FeRhTe (F-43m) was studied in r²SCAN, where its density ρ equals 8.45 g/cc, its energy above the lowest-energy combination of other phases equals 206 meV per atom and its cohesive energy equals 4.25 eV atom⁻¹.
LiCo₂GeO₅ (P-1) was studied in r²SCAN+U, where its atomic volume equals 10 Å³/atom.
Within r²SCAN, CaMnCoB₆ (Imm2) is found to have a largest atomic magnetic moment of 1.78 Bohr magnetons, a magnetization of 0.00 T, a magnitude of the spin polarization at the Fermi level of 0.0 % and an energy advantage of parallel spin alignment over the best alternative arrangement of -40 meV per magnetic atom.
Within r²SCAN+rVV10, under hydrostatic pressure, Cu2PtCl6 (C2/m) is found to have a bulk modulus under hydrostatic pressure of 16 GPa.
RbScBr₃ (P6₃/mmc) was studied in r²SCAN+rVV10, where its formation energy from the elements equals -1.9 eV atom⁻¹.
La₃CuGeS₇ (P6₃) was studied in r²SCANh, where its net magnetization equals 0.0 Bohr magnetons per atom.
Within r²SCAN, LaNb₂VO₆ (Amm2) is found to have a net magnetization of 0.0 Bohr magnetons per atom.
Within r²SCAN+rVV10, LiBa4W2N7 (P2/c) is found to have a bulk modulus B of 75 GPa.
POIBr₂ (P-1) was studied in rev-vdW-DF2, where its net magnetization equals 0.0 Bohr magnetons per atom.
Within RPBE against the same mixture, Cd₂SnS₄ (Imma) (compare: mixture) is found to have a RPBE reaction energy for formation from the competing phases of 75 meV per atom.
BaFe₄O₇ (Pm) was studied in r²SCAN+U, where its formation energy from the elements equals -1.9 eV atom⁻¹.
Sb4O4(SO4)(OH)2 (Pca21) was studied in r²SCAN+rVV10, where its density ρ equals 4.73 g/cc, its energy above the lowest-energy combination of other phases equals 6 meV per atom and its cohesive energy equals 4.20 eV atom⁻¹. In experiments on it, the density is 4.62 g/cm³ (klebelsbergite).